Simulation summary

Mo (No. 229), substrate-free layer, 2.28 nm thick, parallel to the (111) plane, 25 monolayers, 300 K, transport along [10-1], projected onto atomic spheres
functional: DFT-r2SCAN
share of the ballistic conductance (layer 13 from the top): 4.0 %

amorphous indium-gallium oxide (1:1 In:Ga), Ga atom (neighbours O at 1.86, 1.86, 1.90, 1.91 and 2.13 Å; nearest metal In at 2.99 Å; 3.01 Å from the defect) at an O vacancy (charge +2; the missing O was bonded to 1 In and 2 Ga; nearest metals Ga at 1.7 Å, Ga at 1.8 Å, In at 2.1 Å, Ga at 3.0 Å and Ga at 3.2 Å)
functional: HSE06 ΔSCF on r2SCAN geometries
remark: not checked against measurements; a learned potential made the glass; without the cell's charged background, about 0.2 eV higher per unit of positive charge
core-level Ga 2p binding-energy shift (relative to its element's mean in the defect-free film): -0.71 eV

gaseous AlMe3(AsH3)⁻, doublet, in loosely held pieces, anion of: (arsine)trimethylaluminium
functional: ωB97X-D3(BJ)
Hirshfeld charge on the Al atom: 0.35 e
Hirshfeld spin population on the Al atom: 0.09

H-terminated Ge(110), reaction Ge2H6(g) + H* → GeH3* + GeH4(g) (exchange with a surface group; the molecule's Ge atom gives one of its own H atoms to the leaving group, and takes the surface's) at a surface Ge atom, 1.36 nm² slab cell
functional: r2SCAN+rVV10
remark: not checked against measurements
adsorption energy before reaction (negative if bound): -0.24 eV
reaction energy (from the separated reactants to the separated products): -0.22 eV
reaction energy (from the separated reactants to the adsorbed products, before desorption): -0.36 eV
desorption energy of the gaseous product: 0.14 eV

homogeneous gas reaction in which ScBr3 and Si2H6 swap ligands to yield ScHBr2 and SiH3SiH2Br
functional: PBE0-D3(BJ)//ωB97X-D3(BJ)
remark: not checked against measurements
reaction enthalpy at 298 K: 137.6 kJ/mol

one Ti atom on free-standing graphene with a single C vacancy whose 3 rim atoms are replaced by N
functional: rev-vdW-DF2 on r2SCAN+rVV10 geometries
remark: the same calculation in r2SCAN+rVV10 missed its lab check
binding energy (at its deepest site, against the free atom, positive if bound): 6.44 eV
energy relative to the free atom (at the transition state for passing through): -4.29 eV
energy relative to an adatom on the pristine sheet (at its deepest site): -4.67 eV
energy relative to an adatom on the pristine sheet (at the transition state for passing through): -2.53 eV

Sb substitutional at the In site of freestanding single-layer InSe
functional: rev-vdW-DF2
remark: such values missed their lab check
transition level above valence band (+2/+1): -0.14 eV
transition level below conduction band (+2/+1): 1.61 eV
transition level relative to the vacuum level (+2/+1): -6.30 eV

the gas-phase dissociative ionization e⁻ + SbCl2 → SbCl⁺ + Cl + 2 e⁻
functional: B2GP-PLYP-D3(BJ)//ωB97X-D3(BJ)
remark: not checked against measurements
thermochemical threshold energy at 0 K: 11.51 eV